| Compound | Symmetry | Case | Method | Result |
|---|---|---|---|---|
| Na2PtH6 | Fm-3m | - | PBEsol | volume 10.5 Å³ per atom |
| NiAg2Al3 | P4/mmm | Ag_Ni× defect, 24-atom simulation cell | WC | DOS within ~0.4 eV of EF 0.301 states/eV per atom |
| Ga2TeSe | P63mc | - | PET-OMat-S+D3(BJ) (machine-learned potential) | enthalpy of formation -0.41 eV per atom |
| CuGaSSe | P3m1 | (11-20) surface, 5.9 Å film | PBE | valence band maximum below the vacuum level 5.17 eV |